Computed values

Cobalt-site aluminum (Al(Co)) in ZrTaCo4 (space group F-43m, cubic) (1 in 16) was studied in DFT-r2SCAN, where its near-Fermi-level density of states (DOS, window half-width ≈ 0.4 eV) equals 1.056 states/eV per atom, its spin polarization near the Fermi level equals 2.86 %, its M_tot per cell equals 17.9 Bohr magnetons and its highest spin magnetic moment among all atomic sites equals 1.426 Bohr magnetons.
A neutral Y vacancy (next to 4 Pt and 8 Si) in Y2PtSi3 (space group Fmmm) (24-atom cell) was studied in r2SCAN+SOC, where its near-Fermi-level density of states (DOS, window half-width ≈ 0.4 eV) equals 0.308 states/eV per atom.
Within HISS, NiAs-type scandium monotelluride is found to have a near-Fermi-level density of states (DOS, window half-width ≈ 0.4 eV) of 0.447 states/eV per atom.
Antimony-site arsenic (As(Sb)) in ullmannite (nickel antimony sulfide) (1 in 8) was studied in DFT-PBEsol, where its near-Fermi-level density of states (DOS, window half-width ≈ 0.4 eV) equals 0.459 states/eV per atom.
Ta5CdS12 (space group P-62m, hexagonal) (close pair) was studied in HISS, where its near-Fermi-level density of states (DOS, window half-width ≈ 0.4 eV) equals 0.420 states/eV per atom.
La2Ni3AuAs4 (space group P-4m2, tetragonal) was studied in MS1, where its near-Fermi-level density of states (DOS, window half-width ≈ 0.4 eV) equals 0.430 states/eV per atom.
Within HSE12s, a neutral aluminum-on-cobalt antisite defect (Al(Co)) in TiCoAl4 (space group Amm2, orthorhombic) (36-atom cell) is found to have a near-Fermi-level density of states (DOS, window half-width ≈ 0.4 eV) of 0.376 states/eV per atom.
Within DFT-PBEsol, Co3In2O8 (space group C2/m, monoclinic) is found to have a near-Fermi-level density of states (DOS, window half-width ≈ 0.4 eV) of 0.618 states/eV per atom, a spin polarization near the Fermi level of -32.36 % and a highest spin magnetic moment among all atomic sites of 0.341 Bohr magnetons.